Computed values

trigonal K$_2$TeO$_3$ (potassium tellurate(IV)) (#147), -4.5% biaxial strain in the (0001) plane by PET-OMat-S+D3(BJ) (machine-learned potential) → energy relative to the unstrained cell 19.79 meV/atom, mean in-plane stress, positive in tension -3.638 GPa
tetragonal TiNb (#141) by TPSS → calculated band gap 0.00 eV
BiSbSe2Te (C2/m) by PET-OMAD-S+D3(BJ) (machine-learned potential) → volume 27.3 Å³/atom
tetragonal Sr$_2$TiCrO$_6$ (#123), on the lattice of Sr2ZrCrO6 by DFT (PBEsol) → density of states within about 0.2 eV of the Fermi level 0.369 states/eV per atom, spin polarisation near the Fermi level 99.99 %, largest spin moment on one atom 1.882 μB
monoclinic TaNb$_3$P$_4$ (#6), -0.5% uniaxial strain along [001] by DFT (PBE) → density of states within about 0.2 eV of the Fermi level 0.695 states/eV per atom, energy relative to the unstrained cell 0.259 meV/atom, uniaxial stress, positive in tension -1.014 GPa
Si2GeSn (P3m1) by r2SCAN meta-GGA → volume 24.1 Å³/atom
monoclinic Pb$_4$C$_3$Ge (#8) by DFT (PBEsol) (remark: doubtful: it includes the strain energy of another functional's geometry) → formation energy 0.80 eV/atom
cubic Mn$_3$Al (#225) by MS2 (remark: not the ground state) → magnetic moment 1.00 μB/atom
tetragonal Ca$_2$Cd$_6$SiGe (#99), -1.6% uniaxial strain along [001] by DFT (PBEsol) → mean transverse strain 0.581 %
LiBiZr2O6 (P4/mmm) by MACE-MPA-0 (machine-learned potential) (remark: without LO-TO splitting) → highest zone-center phonon 774 cm-1
tetragonal MgZrRuIn (#99), +3% uniaxial strain along [110] by PET-MAD-S 1.6 (machine-learned potential) → volume 19.3 Å³/atom
tetragonal HfTiTe$_4$ (#115) by r2SCAN meta-GGA (remark: doubtful) → density of states within about 0.2 eV of the Fermi level 0.208 states/eV per atom
rhombohedral InGa$_3$O$_6$ (#148), R-3 order with 12% unlike pairs by DFT (PBE) → formation energy -1.70 eV/atom
In5PAs4 (I-4), -1% biaxial strain in the (001) plane by DFT (PBEsol) → lattice constant a 9.461 Å, lattice constant c 6.113 Å, density 5.491 g/cm³, mean distance to the nearest neighbour 2.586 Å, shortest distance from As to its first shell of neighbours 2.623 Å, longest distance from As to its first shell of neighbours 2.629 Å
trigonal Zn$_2$SSe (#156), P3m1 order with 25% unlike pairs by Stillinger-Weber (force field) → volume 21.3 Å³/atom
trigonal Mo$_2$SeTe$_3$ (#156) by PBE+D3(BJ) → lattice constant a 3.440 Å, lattice constant c 13.44 Å, density 7.880 g/cm³, mean distance to the nearest neighbour 2.657 Å, shortest distance from Se to its first shell of neighbours 2.553 Å, longest distance from Se to its first shell of neighbours 2.553 Å